We ran r2SCAN on a germanium-for-hafnium substitution in hafnium zirconium oxide HfZrO4 [Pc] (spin-polarized, total moment 0 μB at charge state 0 and 1 μB at charge state -1) (remark: one charge is never the lowest (negative U); such energies were too low in their lab check) and found that its optical ionization energy (vertical) for electron detrapping from charge -1 is 2.76 eV.
When a carbon-for-oxygen substitution in polar orthorhombic HfO2 [Pca2_1] (O site type: 4 × Hf at mean 2.18 Å, spin polarization 0 μB at q = +6 and 1 μB at q = +5, metastable minimum used for q = +5) is calculated with r2SCAN (remark: it has rearranged away from the named sites; one charge is never the lowest (negative U); an unsure charge correction; a lower structure may be missing; such energies were too low in their lab check), the optical ionization energy (vertical) for electron detrapping from charge +5 is 2.75 eV and the E_em for hole capture at q = +5 (vertical, if radiative) is 2.19 eV.
When a native oxygen interstitial in baddeleyite (ZrO2) (spin-polarized, total moment 1 μB at charge state -1 and 0 μB at charge state -2) is calculated with r2SCAN (remark: one charge is never the lowest (negative U); the host also self-traps holes; such energies were too low in their lab check), the vertical optical ionization energy, hole to the valence band, initial charge state -1 is 3.02 eV.